Relaxed structures from a DFT study of H on Se's site in Ge4Se3S (P-1)

They can include metastable forms and reference structures, such as a clean host or a free molecule. Learned potentials proposed many of the starting structures, and made any amorphous part.

A periodic cell (Ge32HS8Se23, charge -1), relaxed in r2SCAN+rVV10 with forces of up to 0.13 eV/Å left:
64
Lattice="-11.7588 0.0165 -0.0215 3.5389 -2.9523 -10.8487 -3.7098 -11.5476 0.0072" pbc="T T T"
Ge -6.995 -7.685 -9.596
Ge -1.125 -7.674 -9.586
Ge 1.217 -4.672 -9.598
Ge -5.735 -13.525 -9.504
Ge -4.549 -4.792 -9.472
Ge -9.235 -10.69 -9.39
Ge -3.296 -10.617 -9.421
Se -2.521 -13.778 -9.277
Se -5.805 -10.967 -9.27
Se -9.494 -8.111 -9.294
Se -3.591 -8.061 -9.255
Se -1.289 -5.156 -9.282
Se -7.1 -5.144 -9.341
Se -8.315 -13.823 -9.214
Se -11.626 -11.496 -8.996
Ge -11.197 -13.541 -7.503
S -10.049 -5.103 -7.242
S -2.905 -10.983 -7.051
S -8.682 -10.904 -7.055
Se -6.527 -7.996 -7.093
Se -0.649 -8.007 -7.109
S -4.153 -5.159 -7.092
Ge -7.745 -4.503 -7.006
Se -1.741 -2.256 -7.012
Ge -6.325 -10.528 -6.792
Ge -4.034 -7.561 -6.764
Ge -9.911 -7.503 -6.843
Ge -1.754 -4.796 -6.772
Ge 0.816 -1.902 -6.833
Ge -8.803 -13.282 -6.73
Ge -12.311 -10.535 -6.685
H -12.112 -12.901 -6.355
Ge -4.333 -9.753 -4.158
Ge -10.238 -9.698 -4.165
Ge -7.949 -6.911 -4.227
Ge -2.045 -6.929 -4.153
Ge -5.481 -3.934 -4.244
Ge 0.377 -3.917 -4.158
Ge -3.125 -1.162 -4.231
Ge -12.822 -12.585 -4.068
Se -10.257 -12.233 -3.868
Se -11.299 -6.464 -3.886
Se -5.425 -6.491 -3.919
S -9.009 -3.474 -3.856
Se -4.295 -12.296 -3.847
S -7.846 -9.315 -3.827
S -1.943 -9.343 -3.781
S -3.093 -3.57 -3.847
Se -4.859 -9.363 -1.673
Se -10.752 -9.324 -1.676
Se -8.361 -6.411 -1.717
Se -11.905 -3.55 -1.682
Se -6.017 -3.565 -1.723
Se -3.584 -0.678 -1.699
Se -2.503 -6.46 -1.649
Se -9.465 -0.632 -1.58
Ge -8.531 -3.887 -1.493
Ge -2.664 -3.917 -1.456
Ge -7.378 -9.697 -1.441
Ge -13.276 -9.633 -1.405
Ge -10.843 -6.795 -1.382
Ge -5.005 -6.836 -1.423
Ge -6.089 -1.041 -1.381
Ge -0.241 -1.03 -1.323

A periodic cell (Ge72HS18Se53, charge -1), relaxed in r2SCAN+rVV10:
144
Lattice="7.2487 8.5952 -10.8559 7.1351 8.7137 10.8612 10.3895 -8.62 10.8881" pbc="T T T"
S 5.461 6.44 -7.133
Ge 7.766 7.056 -6.943
Ge 10.056 7.628 -4.156
Ge 7.587 4.677 -4.137
Se 10.111 5.063 -3.84
S 12.44 8.001 -3.788
Se 9.512 7.964 -1.651
Se 4.748 2.187 -1.626
Se 10.617 2.189 -1.619
Se 7.147 5.115 -1.638
Se 13.027 5.094 -1.603
Se 11.927 10.859 -1.605
Ge 13.988 1.841 -1.366
Ge 2.218 1.861 -1.398
Ge 8.086 1.882 -1.423
Ge 12.867 7.637 -1.42
Ge 6.987 7.651 -1.446
Ge 11.79 13.398 -1.399
Ge 4.648 4.724 -1.337
Ge 10.521 4.726 -1.34
Ge 9.417 10.49 -1.338
Ge 6.125 1.025 1.373
Ge 12.087 0.993 1.42
Ge 8.594 3.906 1.445
Ge 10.902 6.834 1.375
Ge 16.759 6.799 1.383
Ge 15.69 12.59 1.369
Ge 14.512 3.869 1.534
Ge 13.327 9.698 1.459
Se 9.506 0.668 1.638
Se 15.283 0.73 1.646
Se 8.4 6.451 1.642
Se 13.179 12.234 1.634
Se 15.574 15.131 1.577
Se 3.625 0.681 1.679
Se 11.986 3.547 1.673
Se 6.079 3.577 1.663
Se 14.265 6.439 1.672
Se 16.674 9.331 1.667
Se 10.8 9.369 1.672
Se 17.939 2.991 1.98
Ge 18.392 0.946 3.471
S 4.13 -2.224 3.818
S 9.987 -2.23 3.839
S 9.034 3.527 3.8
S 7.885 9.335 3.815
S 13.758 9.338 3.826
Se 6.529 0.714 3.857
Se 12.32 0.701 3.928
S 14.885 3.508 3.893
S 3.249 3.577 3.863
Se 5.444 6.48 3.863
Se 11.313 6.472 3.867
Se 17.18 6.461 3.865
Se 10.212 12.278 3.866
Se 16.085 12.262 3.869
Ge 14.892 1.029 4.075
Ge 9.076 1.086 4.104
Ge 5.605 3.936 4.148
Ge 11.408 3.911 4.139
Ge 7.96 6.911 4.13
Ge 13.833 6.904 4.143
Ge 12.736 12.74 4.101
Ge 6.518 -1.833 4.159
Ge 12.368 -1.847 4.173
Ge 3.152 1.194 4.172
Ge 10.267 9.727 4.151
Ge 16.136 9.718 4.162
Ge 17.241 3.919 4.291
H 17.5 1.576 4.629
Ge 5.125 1.832 6.743
Ge 12.402 10.568 6.748
Ge 6.221 -3.963 6.77
Ge 12.094 -3.973 6.808
Ge 8.691 -0.995 6.763
Ge 14.542 -0.987 6.766
Ge 11.009 1.81 6.797
Ge 7.616 4.78 6.754
Ge 13.491 4.764 6.764
Ge 19.366 4.773 6.773
Ge 9.93 7.588 6.761
Ge 15.813 7.584 6.773
Ge 18.297 10.546 6.766
Ge 16.822 1.869 6.873
Se 8.747 -3.554 7.041
Se 7.667 2.225 7.036
Se 12.456 8.009 7.028
Se 18.338 7.988 7.045
Se 14.616 -3.552 7.056
S 11.068 -0.623 7.118
S 16.92 -0.573 7.081
Se 13.538 2.215 7.079
Se 19.378 2.221 7.058
S 21.75 5.139 7.116
S 10 5.158 7.092
S 15.868 5.157 7.128
S 20.674 10.923 7.116
S 14.786 10.957 7.066
Se 8.148 -0.648 9.242
Se 7.069 5.135 9.234
Se 12.95 5.132 9.245
Se 9.499 8.036 9.245
Se 9.268 -6.45 9.278
Se 11.653 -3.54 9.307
Se 14.027 -0.658 9.264
Se 10.566 2.257 9.282
Se 18.831 5.117 9.263
Se 21.242 8.018 9.268
Se 15.362 8.053 9.253
Se 16.435 2.264 9.373
Ge 9.143 -3.915 9.537
Ge 11.504 -0.994 9.486
Ge 8.056 1.892 9.533
Ge 10.422 4.803 9.461
Ge 16.303 4.813 9.504
Ge 6.979 7.675 9.541
Ge 12.855 7.675 9.527
Ge 18.734 7.658 9.546
Ge 13.917 1.878 9.581
Ge 15.375 -1.83 12.258
Ge 11.951 1.06 12.323
Ge 17.821 1.064 12.339
Ge 14.304 3.99 12.257
Ge 20.161 4.006 12.262
Ge 10.865 6.862 12.315
Ge 16.725 6.851 12.324
Ge 22.505 6.988 12.254
Ge 13.085 -4.823 12.416
Se 12.862 -2.244 12.544
Se 11.803 3.602 12.52
Se 14.187 6.525 12.542
Se 19.989 6.526 12.544
Se 15.29 0.718 12.553
Se 17.665 3.602 12.552
S 12.385 0.697 14.686
Se 14.707 3.635 14.753
Ge 12.444 -1.734 15.01
Ge 14.764 1.08 15.031
Ge 11.353 4.069 15.009
Ge 17.222 4.062 15.04
Ge 14.448 -1.034 17.635
Ge 16.911 1.941 17.654
Se 16.969 -0.615 17.916
S 19.301 2.314 17.983

A periodic cell (Ge72HS18Se53, charge +1), relaxed in r2SCAN+rVV10:
144
Lattice="7.2487 8.5952 -10.8559 7.1351 8.7137 10.8612 10.3895 -8.62 10.8881" pbc="T T T"
H 7.549 8.735 -7.673
S 5.516 6.443 -7.097
Ge 7.802 7.122 -6.903
Ge 7.563 4.651 -4.117
Ge 10.016 7.601 -4.11
Ge 12.359 10.38 -4.065
Se 10.095 5.047 -3.841
S 12.419 7.972 -3.77
Se 4.704 2.187 -1.616
Se 10.589 2.168 -1.615
Se 7.124 5.093 -1.633
Se 13.006 5.068 -1.6
Se 9.501 7.946 -1.621
Se 11.892 10.858 -1.632
Ge 13.938 1.838 -1.402
Ge 2.176 1.853 -1.415
Ge 8.064 1.861 -1.43
Ge 6.975 7.631 -1.439
Ge 12.871 7.609 -1.395
Ge 9.376 10.483 -1.388
Ge 11.761 13.414 -1.433
Ge 4.615 4.729 -1.341
Ge 10.492 4.705 -1.34
Ge 5.995 1.105 1.253
Ge 11.896 1.076 1.392
Ge 8.545 3.945 1.41
Ge 10.88 6.848 1.359
Ge 16.745 6.788 1.385
Ge 15.661 12.564 1.369
Ge 17.796 0.849 1.503
Ge 14.395 3.919 1.468
Ge 13.305 9.688 1.458
Se 6.009 3.633 1.603
Se 8.371 6.484 1.625
Se 10.779 9.38 1.645
Se 13.151 12.236 1.634
Se 15.567 15.103 1.608
Se 3.478 0.687 1.675
Se 9.376 0.713 1.691
Se 15.293 0.674 1.671
Se 11.865 3.604 1.663
Se 14.233 6.461 1.661
Se 16.667 9.323 1.673
Se 17.842 3.355 1.909
S 4.125 -2.253 3.794
S 10.01 -2.217 3.84
Se 6.352 0.744 3.814
S 8.948 3.602 3.811
S 13.737 9.342 3.828
S 7.866 9.361 3.796
Se 12.327 0.721 3.898
S 3.289 3.489 3.881
S 14.778 3.571 3.854
Se 5.435 6.531 3.851
Se 11.279 6.502 3.867
Se 17.146 6.451 3.893
Se 10.206 12.288 3.864
Se 16.068 12.259 3.861
Ge 6.48 -1.85 4.142
Ge 5.644 4.012 4.121
Ge 7.955 6.949 4.122
Ge 10.252 9.734 4.134
Ge 12.742 12.709 4.119
Ge 12.389 -1.843 4.169
Ge 14.844 1.146 4.17
Ge 3.638 1.152 4.212
Ge 8.963 1.221 4.182
Ge 11.344 3.962 4.158
Ge 13.799 6.918 4.153
Ge 19.679 6.873 4.181
Ge 16.122 9.706 4.161
Ge 17.142 3.93 4.321
Ge 19.349 4.747 6.748
Ge 9.907 7.587 6.744
Ge 12.371 10.555 6.748
Ge 6.202 -3.977 6.77
Ge 12.067 -3.976 6.798
Ge 8.658 -1.013 6.767
Ge 14.531 -1.009 6.768
Ge 10.986 1.777 6.758
Ge 16.829 1.808 6.808
Ge 7.569 4.8 6.752
Ge 13.441 4.776 6.754
Ge 15.79 7.579 6.755
Ge 18.26 10.533 6.756
Se 8.724 -3.56 7.047
Se 14.599 -3.559 7.045
Se 7.613 2.23 7.016
Se 13.51 2.213 7.027
Se 19.359 2.181 6.99
Se 12.437 8.003 7.012
Se 18.32 7.977 7.032
S 11.048 -0.64 7.1
S 16.921 -0.613 7.07
S 15.833 5.147 7.083
S 21.732 5.132 7.09
S 9.959 5.156 7.07
S 14.755 10.942 7.067
S 20.646 10.907 7.091
Se 10.549 2.244 9.242
Se 7.045 5.121 9.24
Se 12.926 5.117 9.245
Se 18.808 5.096 9.232
Se 9.467 8.025 9.234
Se 15.34 8.03 9.244
Se 9.22 -6.445 9.279
Se 11.638 -3.548 9.297
Se 8.149 -0.664 9.259
Se 14.017 -0.663 9.26
Se 16.414 2.252 9.284
Se 21.22 8.008 9.26
Ge 10.397 4.793 9.436
Ge 9.128 -3.913 9.55
Ge 11.494 -1.001 9.472
Ge 8.046 1.872 9.527
Ge 13.904 1.869 9.538
Ge 16.28 4.796 9.455
Ge 18.71 7.633 9.533
Ge 6.954 7.663 9.51
Ge 12.829 7.655 9.51
Ge 15.369 -1.787 12.241
Ge 14.289 3.998 12.243
Ge 11.945 1.046 12.314
Ge 17.801 1.091 12.316
Ge 20.158 4 12.255
Ge 10.843 6.854 12.286
Ge 16.7 6.877 12.338
Ge 22.538 6.852 12.283
Ge 13.084 -4.807 12.408
Se 15.272 0.759 12.526
Se 11.782 3.592 12.499
Se 17.649 3.633 12.527
Se 14.178 6.543 12.521
Se 20.036 6.539 12.531
Se 12.873 -2.245 12.564
S 12.37 0.698 14.686
Se 14.69 3.657 14.742
Ge 14.754 1.1 15.014
Ge 11.346 4.036 14.988
Ge 17.216 4.069 15.021
Ge 14.421 -1.034 17.626
Ge 16.88 1.941 17.646
Se 16.946 -0.617 17.898
S 19.271 2.312 17.971

A periodic cell (Ge72HS18Se53, charge -1), relaxed in r2SCAN+rVV10:
144
Lattice="7.2487 8.5952 -10.8559 7.1351 8.7137 10.8612 10.3895 -8.62 10.8881" pbc="T T T"
S 5.503 6.23 -6.985
Ge 10.067 9.816 -6.966
Ge 7.822 6.745 -6.658
Ge 7.539 4.616 -4.134
Ge 13.429 4.612 -4.095
Ge 9.985 7.586 -4.143
Ge 12.294 10.383 -4.136
Se 10.062 5.033 -3.841
S 12.382 7.963 -3.791
Se 4.687 2.169 -1.623
Se 10.568 2.161 -1.605
Se 7.106 5.085 -1.624
Se 12.983 5.057 -1.604
Se 9.458 7.95 -1.637
Se 11.87 10.834 -1.637
Ge 2.16 1.845 -1.402
Ge 8.036 1.836 -1.409
Ge 13.93 1.837 -1.396
Ge 6.94 7.623 -1.42
Ge 12.822 7.6 -1.421
Ge 9.358 10.481 -1.375
Ge 11.743 13.376 -1.41
Ge 4.599 4.703 -1.322
Ge 10.469 4.696 -1.339
Ge 6.048 1.046 1.339
Ge 11.951 1.058 1.381
Ge 8.476 3.902 1.446
Ge 16.801 6.7 1.416
Ge 10.841 6.814 1.368
Ge 13.298 9.629 1.448
Ge 15.675 12.554 1.39
Se 3.53 0.686 1.538
Ge 14.415 3.817 1.527
Se 9.446 0.673 1.642
Se 5.95 3.583 1.629
Se 8.33 6.449 1.645
Se 11.842 3.581 1.673
Se 17.644 3.627 1.659
Se 14.266 6.353 1.66
Se 10.759 9.345 1.651
Se 16.647 9.308 1.654
Se 13.153 12.159 1.654
Se 15.559 15.077 1.709
Se 15.938 0.607 1.981
Ge 18.021 0.518 3.479
S 2.975 3.614 3.723
S 4.128 -2.188 3.828
S 10.029 -2.218 3.837
Se 6.439 0.714 3.846
S 8.901 3.545 3.819
S 7.839 9.319 3.821
S 13.745 9.259 3.809
Se 12.348 0.709 3.869
S 14.835 3.517 3.892
Se 5.362 6.478 3.863
Se 11.267 6.469 3.868
Se 17.128 6.533 3.929
Se 10.181 12.236 3.871
Se 16.054 12.22 3.881
Ge 8.962 1.123 4.136
Ge 5.361 3.912 4.101
Ge 11.296 3.915 4.147
Ge 17.259 3.953 4.095
Ge 13.808 6.844 4.137
Ge 7.889 6.889 4.136
Ge 10.223 9.685 4.14
Ge 16.143 9.655 4.125
Ge 12.716 12.553 4.149
Ge 6.51 -1.826 4.156
Ge 12.421 -1.837 4.161
Ge 19.651 6.935 4.165
Ge 18.569 12.686 4.159
Ge 14.862 1.113 4.287
H 17.258 1.303 4.641
Ge 9.884 7.555 6.747
Ge 12.059 -3.996 6.77
Ge 8.637 -1.032 6.759
Ge 14.499 -1.017 6.783
Ge 10.95 1.78 6.766
Ge 7.539 4.758 6.752
Ge 13.443 4.751 6.769
Ge 19.294 4.758 6.769
Ge 15.769 7.549 6.786
Ge 21.641 7.555 6.813
Ge 12.361 10.524 6.755
Ge 18.237 10.521 6.768
Ge 16.769 1.84 6.859
Se 7.58 2.2 7.009
Se 19.322 2.197 7.009
Se 12.41 7.969 7.037
Se 8.705 -3.581 7.057
Se 14.577 -3.576 7.061
S 11.024 -0.641 7.091
S 16.876 -0.602 7.103
Se 13.476 2.199 7.073
S 9.932 5.127 7.074
S 15.826 5.124 7.129
S 21.687 5.128 7.112
Se 18.301 7.971 7.067
S 14.745 10.89 7.082
S 20.624 10.9 7.094
Se 8.097 -0.671 9.244
Se 10.502 2.234 9.249
Se 7.025 5.1 9.245
Se 9.455 8.002 9.231
Se 9.21 -6.466 9.297
Se 11.617 -3.541 9.267
Se 13.972 -0.669 9.278
Se 12.892 5.101 9.256
Se 18.784 5.097 9.275
Se 15.327 8.005 9.273
Se 21.224 8.004 9.318
Se 16.389 2.238 9.365
Ge 10.362 4.779 9.447
Ge 11.444 -0.999 9.468
Ge 7.989 1.86 9.518
Ge 16.253 4.79 9.506
Ge 6.942 7.636 9.543
Ge 12.812 7.636 9.541
Ge 9.118 -3.938 9.581
Ge 13.872 1.86 9.587
Ge 18.708 7.63 9.57
Ge 12.829 -4.616 12.247
Ge 15.334 -1.767 12.256
Ge 11.901 1.092 12.326
Ge 17.801 1.08 12.34
Ge 14.272 3.994 12.254
Ge 20.185 4.016 12.26
Ge 10.821 6.837 12.321
Ge 16.729 6.84 12.33
Ge 22.719 6.825 12.427
Se 12.82 -2.06 12.523
Se 11.758 3.647 12.525
Se 17.666 3.631 12.545
Se 14.198 6.525 12.53
Se 15.276 0.764 12.562
Se 20.135 6.563 12.555
S 12.348 0.767 14.708
Se 14.691 3.664 14.755
Ge 14.734 1.116 15.048
Ge 17.223 4.073 15.033
Ge 16.858 1.926 17.67
Se 16.92 -0.638 17.925
S 19.25 2.3 17.964

A periodic cell (Ge72HS18Se53, atomic moments summing to 0.5 μB), relaxed in r2SCAN+rVV10:
144
Lattice="7.2487 8.5952 -10.8559 7.1351 8.7137 10.8612 10.3895 -8.62 10.8881" pbc="T T T"
S 5.535 6.314 -7.042
Ge 7.821 6.969 -6.889
Ge 10.157 9.78 -6.91
Ge 7.561 4.659 -4.143
Ge 10.011 7.609 -4.125
Ge 12.323 10.381 -4.142
Se 10.085 5.049 -3.847
S 12.408 7.966 -3.791
Se 7.122 5.104 -1.652
Se 11.889 10.846 -1.657
Se 4.711 2.183 -1.64
Se 10.589 2.172 -1.617
Se 13.009 5.062 -1.607
Se 9.476 7.965 -1.633
Ge 6.952 7.644 -1.451
Ge 2.181 1.847 -1.431
Ge 13.955 1.834 -1.398
Ge 8.058 1.865 -1.435
Ge 12.844 7.606 -1.418
Ge 9.378 10.494 -1.387
Ge 11.755 13.388 -1.435
Ge 4.615 4.719 -1.346
Ge 10.496 4.706 -1.342
Ge 6.096 1.049 1.336
Ge 15.666 12.575 1.341
Ge 11.969 1.052 1.393
Ge 8.528 3.918 1.438
Ge 10.855 6.829 1.355
Ge 16.734 6.797 1.389
Ge 13.297 9.66 1.438
Ge 14.414 3.877 1.504
Se 3.577 0.685 1.56
Se 9.451 0.688 1.636
Se 6.006 3.586 1.62
Se 8.348 6.46 1.63
Se 16.641 9.338 1.648
Se 10.766 9.36 1.633
Se 13.153 12.201 1.623
Se 15.568 15.117 1.584
Se 11.877 3.585 1.67
Se 14.226 6.426 1.661
Se 15.658 0.637 1.869
Se 17.831 3.26 1.879
Ge 17.964 0.92 3.129
S 4.138 -2.203 3.795
S 10.016 -2.214 3.827
Se 6.448 0.719 3.843
S 3.142 3.56 3.804
S 8.938 3.557 3.814
S 7.85 9.333 3.801
S 13.734 9.315 3.81
Se 16.058 12.281 3.841
Se 12.31 0.72 3.892
S 14.824 3.543 3.884
Se 5.394 6.475 3.857
Se 11.262 6.488 3.863
Se 17.129 6.522 3.884
Se 10.201 12.26 3.858
Ge 6.52 -1.831 4.133
Ge 8.982 1.131 4.132
Ge 5.521 3.92 4.113
Ge 7.915 6.91 4.121
Ge 13.791 6.892 4.149
Ge 10.236 9.705 4.123
Ge 16.12 9.714 4.142
Ge 12.74 12.609 4.117
Ge 12.398 -1.832 4.162
Ge 11.324 3.938 4.154
Ge 19.659 6.902 4.16
Ge 14.822 1.123 4.264
Ge 17.196 3.979 4.264
H 17.227 1.557 4.395
Ge 7.56 4.768 6.738
Ge 9.9 7.567 6.726
Ge 12.371 10.554 6.735
Ge 6.198 -3.983 6.755
Ge 12.066 -3.984 6.786
Ge 8.653 -1.019 6.758
Ge 14.508 -0.999 6.774
Ge 10.959 1.783 6.763
Ge 13.442 4.767 6.763
Ge 19.318 4.765 6.767
Ge 15.785 7.577 6.766
Ge 21.657 7.56 6.792
Ge 18.26 10.529 6.758
Ge 16.767 1.863 6.87
Se 8.722 -3.571 7.037
Se 14.59 -3.557 7.045
Se 7.598 2.208 7.003
Se 19.322 2.204 6.997
Se 12.429 7.993 7.009
Se 18.319 7.976 7.046
S 11.038 -0.641 7.095
S 16.887 -0.575 7.07
Se 13.483 2.213 7.065
S 9.952 5.136 7.059
S 21.711 5.132 7.09
S 15.831 5.152 7.109
S 14.759 10.948 7.053
S 20.647 10.901 7.091
Se 8.12 -0.661 9.246
Se 10.521 2.246 9.243
Se 7.035 5.109 9.224
Se 12.908 5.12 9.245
Se 9.47 8.009 9.213
Se 15.338 8.033 9.249
Se 9.233 -6.458 9.289
Se 11.632 -3.545 9.29
Se 13.992 -0.657 9.27
Se 18.797 5.107 9.263
Se 21.236 8.003 9.297
Se 16.399 2.259 9.36
Ge 10.378 4.793 9.43
Ge 9.123 -3.928 9.543
Ge 11.466 -0.995 9.469
Ge 8.009 1.874 9.509
Ge 16.267 4.812 9.486
Ge 6.952 7.646 9.51
Ge 12.823 7.66 9.512
Ge 13.881 1.874 9.575
Ge 18.72 7.641 9.552
Ge 15.346 -1.796 12.248
Ge 14.292 3.991 12.238
Ge 20.179 4.012 12.249
Ge 13.013 -4.731 12.341
Ge 11.922 1.073 12.313
Ge 17.8 1.081 12.323
Ge 10.854 6.844 12.285
Ge 16.729 6.854 12.316
Ge 22.643 6.847 12.356
Se 12.826 -2.178 12.531
Se 15.27 0.742 12.54
Se 11.775 3.621 12.5
Se 17.666 3.632 12.537
Se 14.199 6.526 12.507
Se 20.097 6.556 12.542
S 12.359 0.73 14.686
Se 14.694 3.653 14.74
Ge 14.747 1.098 15.026
Ge 11.338 4.088 14.989
Ge 17.22 4.074 15.024
Ge 16.87 1.931 17.655
Se 16.936 -0.633 17.897
S 19.266 2.305 17.95

A periodic cell (Ge32HS8Se23, charge +1), relaxed in r2SCAN+rVV10:
64
Lattice="-11.7588 0.0165 -0.0215 3.5389 -2.9523 -10.8487 -3.7098 -11.5476 0.0072" pbc="T T T"
Ge -6.996 -7.635 -9.652
Ge -9.377 -10.536 -9.569
Ge -5.82 -13.385 -9.535
Ge -11.648 -13.335 -9.524
Ge -1.077 -7.62 -9.519
Ge -4.444 -4.83 -9.484
Se -8.309 -13.831 -9.35
Ge -3.466 -10.556 -9.404
Se -9.49 -8.032 -9.281
Ge 1.491 -4.823 -9.342
Se -6.004 -10.852 -9.208
Se -0.126 -10.886 -9.232
Se -3.587 -8.018 -9.225
Se -6.991 -5.088 -9.231
Se -1.06 -5.097 -9.155
Se -2.291 -13.863 -8.955
H -10.806 -13.385 -7.837
S -8.963 -11.008 -7.18
Se -6.583 -7.902 -7.08
S -4.037 -5.125 -7.091
Ge -9.219 -13.395 -7.017
S -3.043 -10.879 -7.025
Se -0.677 -8.023 -7.007
S -9.791 -5.335 -7.01
Se -1.787 -2.156 -7.022
Ge -6.614 -10.598 -6.734
Ge -0.653 -10.548 -6.714
Ge -9.906 -7.74 -6.74
Ge -4.015 -7.526 -6.721
Ge -7.421 -5.303 -6.715
Ge -1.673 -4.706 -6.686
Ge -2.992 -13.258 -6.511
Ge -10.27 -9.743 -4.153
Ge -2.032 -6.949 -4.157
Ge -11.299 -3.964 -4.157
Ge -4.38 -9.727 -4.117
Ge -7.913 -6.934 -4.107
Ge -5.459 -3.955 -4.143
Ge -9.039 -1.144 -4.116
Ge -3.151 -1.143 -4.111
Se -10.22 -12.294 -3.901
Se -11.27 -6.514 -3.879
Se -4.33 -12.283 -3.837
S -1.984 -9.366 -3.808
S -7.877 -9.338 -3.813
Se -5.399 -6.52 -3.845
S -8.928 -3.554 -3.826
S -3.064 -3.564 -3.801
Se -10.772 -9.364 -1.666
Se -8.36 -6.46 -1.651
Se -2.475 -6.462 -1.657
Se -11.849 -3.586 -1.67
Se -4.893 -9.369 -1.623
Se -5.966 -3.576 -1.644
Se -9.441 -0.689 -1.644
Se -3.564 -0.685 -1.623
Ge -13.294 -9.692 -1.442
Ge -7.422 -9.7 -1.433
Ge -10.87 -6.836 -1.383
Ge -8.482 -3.919 -1.449
Ge -2.62 -3.927 -1.43
Ge -6.071 -1.052 -1.397
Ge -4.971 -6.834 -1.34
Ge -0.187 -1.084 -1.332

A periodic cell (Ge32HS8Se23, charge +1), relaxed in r2SCAN+rVV10 with forces of up to 0.18 eV/Å left:
64
Lattice="-11.7588 0.0165 -0.0215 3.5389 -2.9523 -10.8487 -3.7098 -11.5476 0.0072" pbc="T T T"
Ge -0.275 -13.26 -10.221
Ge -7.027 -7.604 -9.645
Ge -5.964 -13.392 -9.512
Ge -9.368 -10.624 -9.454
Ge -1.103 -7.683 -9.528
Ge -3.519 -10.554 -9.408
Ge 1.42 -4.851 -9.42
Ge -4.483 -4.766 -9.441
Se -9.507 -8.074 -9.287
Se -2.488 -13.87 -9.188
Se -8.443 -13.807 -9.172
Se -0.132 -10.938 -9.225
Se -6.049 -10.847 -9.174
Se -3.618 -8.018 -9.228
Se -1.105 -5.159 -9.18
Se -7.025 -5.045 -9.238
S -8.97 -10.932 -7.06
Se -6.608 -7.858 -7.072
S -9.849 -5.297 -7.066
S -4.042 -5.144 -7.055
S -3.06 -10.918 -7.038
Se -0.69 -8.076 -7.022
Se -1.717 -2.182 -7.011
H -6.847 -1.957 -7.027
Ge -9.926 -7.717 -6.769
Ge -2.921 -13.32 -6.676
Ge -0.662 -10.614 -6.722
Ge -6.64 -10.506 -6.698
Ge -4.034 -7.535 -6.729
Ge -7.485 -5.229 -6.745
Ge -1.663 -4.734 -6.702
Ge -5.263 -1.816 -6.67
Ge -4.318 -9.778 -4.193
Ge -2.046 -6.927 -4.153
Ge -11.295 -3.958 -4.166
Ge -5.433 -3.943 -4.203
Ge -3.098 -1.157 -4.219
Ge -10.285 -9.732 -4.13
Ge -7.948 -6.912 -4.103
Ge -9.011 -1.139 -4.116
Se -4.253 -12.295 -3.859
Se -11.29 -6.502 -3.858
Se -10.206 -12.271 -3.847
S -1.973 -9.363 -3.808
S -7.9 -9.319 -3.794
Se -5.43 -6.516 -3.841
S -8.923 -3.554 -3.824
S -3.051 -3.565 -3.844
Se -2.496 -6.448 -1.656
Se -11.849 -3.577 -1.673
Se -5.953 -3.578 -1.682
Se -3.539 -0.693 -1.677
Se -10.791 -9.35 -1.621
Se -4.943 -9.316 -1.628
Se -8.376 -6.448 -1.639
Se -9.419 -0.685 -1.628
Ge -13.289 -9.699 -1.452
Ge -2.628 -3.905 -1.459
Ge -7.485 -9.729 -1.418
Ge -8.472 -3.901 -1.449
Ge -0.157 -1.085 -1.368
Ge -10.886 -6.813 -1.347
Ge -4.995 -6.743 -1.334
Ge -6.024 -1.067 -1.346

A periodic cell (Ge32HS8Se23, charge -1), relaxed in r2SCAN+rVV10 with forces of up to 0.13 eV/Å left:
64
Lattice="-11.7588 0.0165 -0.0215 3.5389 -2.9523 -10.8487 -3.7098 -11.5476 0.0072" pbc="T T T"
Ge -5.857 -13.465 -9.473
Ge -3.416 -10.597 -9.454
Ge -6.993 -7.689 -9.507
Ge -1.101 -7.732 -9.489
Ge 1.245 -4.857 -9.498
Ge -9.327 -10.65 -9.354
Ge -4.55 -4.783 -9.425
Se -2.515 -13.871 -9.348
Ge -11.734 -13.822 -9.153
Se -5.931 -10.924 -9.215
Se -9.486 -8.076 -9.22
Se -3.593 -8.073 -9.214
Se -7.061 -5.157 -9.219
Se -1.254 -5.201 -9.25
Se -8.349 -13.808 -9.144
Se -0.024 -11.179 -9.039
S -10.066 -5.096 -7.16
S -2.969 -10.995 -7.089
S -4.091 -5.164 -7.055
H -10.347 -13.29 -7.028
S -8.79 -10.877 -7.004
Se -6.531 -7.973 -7.021
Se -0.654 -8.037 -6.99
Ge -7.861 -4.03 -7.025
Se -1.655 -2.253 -6.997
Ge 0.898 -1.883 -6.872
Ge -12.361 -10.578 -6.682
Ge -6.424 -10.504 -6.712
Ge -4.019 -7.562 -6.709
Ge -9.895 -7.486 -6.741
Ge -1.692 -4.803 -6.735
Ge -8.799 -13.266 -6.626
Ge -7.96 -6.868 -4.173
Ge -5.46 -3.903 -4.229
Ge -3.062 -1.153 -4.22
Ge -12.782 -12.628 -4.096
Ge -4.323 -9.763 -4.146
Ge -10.258 -9.687 -4.139
Ge -2.03 -6.941 -4.143
Ge 0.389 -3.922 -4.101
Se -10.234 -12.234 -3.869
Se -5.43 -6.466 -3.888
Se -4.248 -12.286 -3.796
S -7.87 -9.285 -3.817
S -1.949 -9.348 -3.753
Se -11.287 -6.459 -3.839
S -3.057 -3.561 -3.832
S -8.983 -3.502 -3.812
Se -4.873 -9.336 -1.671
Se -8.367 -6.412 -1.651
Se -5.989 -3.551 -1.692
Se -3.556 -0.663 -1.698
Se -10.763 -9.328 -1.634
Se -2.495 -6.447 -1.644
Se -11.863 -3.566 -1.63
Se -9.414 -0.646 -1.594
Ge -13.288 -9.66 -1.365
Ge -7.389 -9.679 -1.449
Ge -4.995 -6.808 -1.39
Ge -8.498 -3.876 -1.444
Ge -2.632 -3.904 -1.449
Ge -6.049 -1.028 -1.376
Ge -10.86 -6.799 -1.33
Ge -0.157 -1.029 -1.24
